Computed values

formula & symmetry & method & calculated conduction band minimum relative to the small hole polaron level, with any spin-orbit correction to E$_{g}$ [eV] \\
\hline
TlInF4 & C2/c & derived from HSE06, and from the study of self-trapping (r²SCAN, with the carrier's self-interaction removed), with any spin-orbit correction & 1.76 \\